compound & space group & theory & result \\
\hline
WMoS2Se2 & Pmc21 & rev-vdW-DF2 & hole conductivity effective mass (directional harmonic mean) 0.898 m0 \\
HfZr3Se12 & Cm & r²SCAN+rVV10 & hole conductivity effective mass (directional harmonic mean) 0.554 m0; mixing enthalpy with respect to P21/m HfSe₃ and P21/m ZrSe₃ 0.051 meV atom⁻¹ \\